{"compound": "LaSiBO5", "space_group": "P31", "method": "DFT (r2SCAN)", "percentage change in lattice constant a for a volume change of 1%": 0.43, "percent change in lattice parameter c per 1% change in volume": 0.13}
{"compound": "Rb2Cu(H2P2O7)2·2H2O", "space_group": "P-1, no. 2", "method": "DFT (r2SCAN)", "mean atomic volume [A^3/atom]": 12}
{"compound": "Ba2GeAs2", "space_group": "P21/c", "system": "holes", "method": "HSE06 + spin-orbit coupling", "Seebeck coefficient at 900 K and a carrier concentration of 1e+18 cm⁻³ [μV K⁻¹]": 183, "Seebeck coefficient at 900 K and a carrier concentration of 1e+19 cm⁻³ [μV K⁻¹]": 458, "Seebeck coefficient at 900 K and a carrier concentration of 1e+20 cm⁻³ [μV K⁻¹]": 278, "Seebeck coefficient at 900 K and a carrier concentration of 1e+21 cm⁻³ [μV K⁻¹]": 108}
{"compound": "LaMnN2", "space_group": "Pmmn, no. 59", "system": "T = 600 K", "method": "DFT (r2SCAN)", "50% quantile of the κL-weighted phonon frequency distribution [cm-1]": 82, "90% quantile of the κL-weighted phonon frequency distribution [cm-1]": 369}
{"compound": "AlVO4", "space_group": "C2/m, no. 12", "system": "holes", "method": "HSE06 + spin-orbit coupling", "maximum PF/τ at 300 K [×10¹⁰ W/(m K² s)]": 24, "maximum PF/τ at 600 K [×10¹⁰ W/(m K² s)]": 35, "maximum PF/τ at 900 K [×10¹⁰ W/(m K² s)]": 41}
{"compound": "MnN2O2", "space_group": "P21/m", "method": "r2SCAN+rVV10 and HSE06", "strongest infrared line wavenumber [cm-1]": 423, "IR intensity of the most intense mode [km/mol]": 1655, "infrared intensity sum [km/mol]": 3331, "ωLO,max [cm-1]": 2417}
{"compound": "CaCrTi(PO4)3", "space_group": "R3c", "method": "hybrid DFT (HSE06)", "electronic dielectric constant": 3.10, "index of refraction (n)": 1.76, "birefringence": 0.023, "optical reflectivity at photon energies below Eg": 0.076, "electronic polarizability [Å³ per formula unit]": 22.4}
{"compound": "BaNpO4(OH)·H2O", "space_group": "P-1", "method": "DFT (r2SCAN)", "enthalpy of formation [eV per atom]": -2.2}